Computed values

crystal	space group	system	functional	remark	calculated band gap [eV]	experiment
ruthenium oxide Ru2O5	C2/c, No. 15	-	r²SCAN+rVV10	-	0.0	-
Sc2GeTe	R-3m, No. 166	-	HSE06 with spin-orbit coupling	-	0.0	-
barium lutetium sulfide BaLu2S4	Pnma, No. 62	-	an optimally tuned hybrid with spin-orbit coupling	-	3.2	-
BN	P63mc	-	HSE06	-	6.2	BN (hexagonal, P63/mmc): band gap = 6.5 eV (approximate value)
FeSn(SeO3)2	P2_1, No. 4	-	r²SCAN+U+rVV10	-	2.3	-
NaCaHf2Ta4O12	Pmmm, No. 47	-	r²SCANh	-	0.9	-
NiSi(BO3)2	R-3, No. 148	-	r²SCAN+U	-	4.5	-
strontium chromium titanium oxide Sr2CrTiO6	P4/mmm, No. 123	-	r²SCAN+U	-	0.6	-
Sr2N2S	I4_1/amd, No. 141	-	HSE06	-	1.8	-
NaMoSi2O6	C2/c, No. 15	-	HSE06	-	3.8	-
hohmannite (Fe2O(SO4)2·8H2O)	P-1, No. 2	-	r²SCAN+U+rVV10	-	3.0	-
BaSbAs2	C2/m, No. 12	-	r²SCAN+rVV10	-	0.0	-
sodium niobium nitride NaNbN2	R-3m, No. 166	-	HSE06	-	2.0	-
strontium manganese arsenide SrMn2As2	P-3m1, No. 164	-	HSE06	-	1.0	-
SrLa3Y3HfO12	P1, No. 1	-	HSE06	-	6.1	-
CoAlB3O7(OH)	Fmm2, No. 42	-	HSE06	-	4.5	-
gold selenide AuSe	C2/m, No. 12	-	HSE06 with spin-orbit coupling	-	0.5	band gap = 0.6 eV (α, bulk)
Sr5P2O2	I4/mmm, No. 139	-	r2SCAN	-	1.6	-
barium indium tin arsenide BaIn2Sn2As2	R-3m, No. 166	-	r²SCAN+rVV10	-	0.0	-
praseodymium zinc gallium nitride PrZn3GaN4	P2_1/m, No. 11	spin-restricted	r2SCAN	4f levels left out	1.1	-
CuNiF7	C2/c	-	HSE06	-	1.8	-
YCu3O3	R-3c	-	r2SCAN	-	1.2	-
Mg-Nb-W compound Mg2Nb3W5	R-3m, No. 166	-	r2SCAN	-	0.0	-
TiRuO4	Pmn21	-	r²SCAN+U	-	0.3	-
calcium lanthanum oxide CaLaO2	P-3m1, No. 164	-	r2SCAN	-	0.0	-
lithium vanadium fluoride LiVF3	P6_322, No. 182	-	HSE06	-	4.8	-
barium copper cobalt nitride Ba2CuCoN2	Pbcm, No. 57	-	r2SCAN	-	0.2	-
KSrBe2(BO3)2F	P6_3/m, No. 176	-	HSE06	-	6.7	-
Ba-Bi compound Ba3Bi2	R-3c, No. 167	-	r²SCAN+rVV10	-	0.9	-
copper cadmium oxide CuCd3O4	C2/m, No. 12	-	r²SCAN+U	-	0.3	-
Sr-Cr-Ga compound SrCr3Ga5	P-3m1, No. 164	-	r2SCAN	-	0.0	-
Be3WN4	P63mc	-	HSE06	-	4.3	-